Computed values

When MgRu₂Al₂ (I4/mmm, #139) is calculated with r2SCAN, the formation energy is -0.5 eV/atom.
We ran r2SCAN on RhGa₃ (P4₂/mnm, #136) and found that its density is 7.50 g/cm³, its energy above competing phases is 16 meV/atom, its cohesive energy is 3.92 eV/atom and its states at Fermi level is 0.15 per eV per atom.
We ran r2SCAN on Tl₂ThSnTe₄ (C2/m, #12) and found that its electronic permittivity is 12.03.
We ran HSE06, of the electrons alone, at long wavelengths on antiferroelectric NaCN and found that its birefringence is 0.125 and its refractive index is 1.463. When NaCN (B1, Fm-3m) is measured, the refractive index is 1.452 (at 589 nm).
We ran r2SCAN+rVV10 on LaZn₃P₃ (P6₃/mmc, #194) and found that its lowest optical vibration at Γ is -30 cm⁻¹ and its highest vibration at Γ, without the longitudinal shift is 360 cm⁻¹.
We ran r2SCAN+rVV10 on Sr₂PbSe₃ (I4/mmm, #139) and found that its density is 5.73 g/cm³, its energy above competing phases is 4 meV/atom and its cohesive energy is 4.33 eV/atom.
We ran r2SCAN+rVV10 on CuMg2IBr4 (P21/m) and found that its density is 4.34 g/cm³, its energy above competing phases is 28 meV/atom and its cohesive energy is 3.20 eV/atom.
We ran r2SCAN on ThBeGa₂Si (I4mm, #107) and found that its volume is 17 Å³/atom.
When RbTlI₃Br (I4mm, #107) is calculated with r2SCAN, the formation energy is -0.9 eV/atom.
When CoIrBeB₂ (P4/nmm, #129) is calculated with r2SCAN, the formation energy is -0.3 eV/atom.
We ran PBEsol on PdTe5 (P-3m1) and found that its volume is 27 Å³/atom.
We ran r2SCAN+D4 on SbCOI₃ (P4mm, #99) and found that its density is 3.90 g/cm³ and its energy above competing phases is 315 meV/atom.